Calculated properties

At the r2SCAN ΔSCF on r2SCAN+rVV10 geometries level, a C atom (in C5H2F6O2; bonded to 2 C and O) of reacted hexafluoroacetylacetone (enol) (inserted into a surface Si-Si bond) on silicon (100) surface (2×1) whose dimers each carry one hydrogen atom and one NH2 group, with all the groups on the same side of the row (θ = 0.85 nm⁻²) (remark: not checked against measurements; other products may be lower; less sure, as electrons probably drifted into a level that the hole pulls down) shows a core-level C 1s binding-energy shift (relative to C bonded to O and 2 C in gaseous Hhfac, 1.31, 1.36 and 1.52 Å from its heavy neighbours) of -3.23 eV and a final-state (screening) part of the C 1s shift (relative to C bonded to O and 2 C in gaseous Hhfac, 1.31, 1.36 and 1.52 Å from its heavy neighbours) of -1.65 eV.
At the r2SCAN ΔSCF on r2SCAN+rVV10 geometries level, a C atom (bonded to 2 H and 2 C; one of 2 alike) of intact adsorbed Ru(EtCp)2 on bare Si0.5Ge0.5(100) slab with surface dimers buckled in a p(2 × 2) pattern (θ = 0.82 nm⁻²) (remark: not checked against measurements; one random arrangement of the alloy; partly dissociated, with a bond stretched by over 18%) shows a core-level C 1s binding-energy shift (relative to C bonded to 2 H and 2 C in gaseous Ru(EtCp)2) of -0.37 eV, an initial-state part of the C 1s shift (relative to C bonded to 2 H and 2 C in gaseous Ru(EtCp)2) of 1.04 eV and a final-state (screening) part of the C 1s shift (relative to C bonded to 2 H and 2 C in gaseous Ru(EtCp)2) of -1.41 eV.
According to r2SCAN ΔSCF on r2SCAN+rVV10 geometries, a C atom (bonded to 3 H and Al, and to Al of the surface) of intact adsorbed AlMe3 on bare amorphous Al2O3 (coverage 0.90 per nm²) (remark: not checked against measurements; one small patch, and a learned potential made the glass; at best metastable, as a reacted form is lower) has a core-level C 1s binding-energy shift (relative to C bonded to 3 H and Al in gaseous AlMe3) of 0.48 eV, an initial-state part of the C 1s shift (relative to C bonded to 3 H and Al in gaseous AlMe3) of 1.36 eV and a final-state (screening) part of the C 1s shift (relative to C bonded to 3 H and Al in gaseous AlMe3) of -0.88 eV.
At the PBEsol ΔSCF on r2SCAN+rVV10 geometries level, a C atom (in C6H18HfN3; bonded to 3 H and N; one of 6 alike) of the adsorbed product of the step N-H* + Hf(NMe2)4 → N-Hf(NMe2)3* + HNMe2 on θ-TaN(0001), with a full layer of NH in the places of the next N (θ = 1.12 nm⁻²) (remark: not checked against measurements; an idealized termination; the program warned about the relaxation's electronic state; the slab is probably too thin, so it may be 0.4 eV off; the product may have lower forms; the hole is probably overscreened in this small cell) shows a core-level C 1s binding-energy shift (relative to C bonded to 3 H and N in gaseous Hf(NMe2)4, a mean over 8 such atoms, after adding the adsorbate-free surface's work function) of -2.41 eV.
According to PBEsol ΔSCF on r2SCAN+rVV10 geometries, a C atom (in C3H7Si; bonded to 2 H and Si, and to 3 Ti of the surface; one of 2 alike) of reacted SiMe3Cl (split into C3H7Si (on Ti), 2 × H (on Ti) and Cl (on Ti)) on pristine Ti(0001) (θ = 0.84 nm⁻²) (remark: not checked against measurements; other products may be lower) has a core-level C 1s binding-energy shift (relative to C bonded to 3 H and Si in gaseous SiMe3Cl, after adding the adsorbate-free surface's work function) of -1.98 eV.
According to RPBE ΔSCF on r2SCAN+rVV10 geometries, a C atom (in C5H5; bonded to H and 2 C; one of 4 alike) of the adsorbed product of the step RuCp2 → Ru(C5H5)* + C5H5* on bare Al(111) (coverage 0.91 per nm²) (remark: not checked against measurements; the product may have lower forms) has a core-level C 1s binding-energy shift (relative to C bonded to H, 2 C and Ru in gaseous RuCp2, after adding the adsorbate-free surface's work function) of -1.91 eV.
At the PBEsol ΔSCF on r2SCAN geometries level, F in an interstitial position neighboring a Si-on-C antisite in 4H-SiC (4H polytype, charge +1, on the C site with 4 Si at 1.89 Å, atom: C with 5 Si at 1.92 to 2.38 Å, 4.0 Å from the defect) (remark: such values missed their lab check) shows a core-level C 1s binding-energy shift (relative to the same site in the perfect crystal) of 0.73 eV and a core-level C 1s binding-energy shift (relative to the mean over C's sites in the perfect crystal) of 0.76 eV.
At the PBEsol ΔSCF on HSE06 geometries level, a C atom (bonded to 4 Si at 1.87 to 1.97 Å; 3.1 Å from the defect's centre; 1.3 Å into the 4H-SiC from the interface at the Si face (0001) of 4H-SiC) at a C vacancy (charge +2; 3.8 Å into the 4H-SiC from the interface at the Si face (0001) of 4H-SiC) in a stack of SiO2 on polar 4H-SiC surfaces (remark: atoms' shifts narrowly missed their lab check; one small model of the interface) shows a core-level C 1s binding-energy shift (relative to the same atom without the defect) of 0.85 eV, an initial-state part of the C 1s shift (relative to the same atom without the defect) of 1.02 eV and a final-state (screening) part of the C 1s shift (relative to the same atom without the defect) of -0.17 eV.